Calculated properties

monoclinic HfO2 (P21/c), In on Hf's site next to interstitial H, charge -1, spin 1/2, about C1 symmetry, nucleus: Hf with 7 O at 2.05 to 2.23 Å, 3.35 Å from the atom with the most spin
functional: DD-PBE0 on HSE06 geometries
remark: this charge is never the stable one
spin-up minus spin-down electron count in the atom's Voronoi cell: 0.032 electrons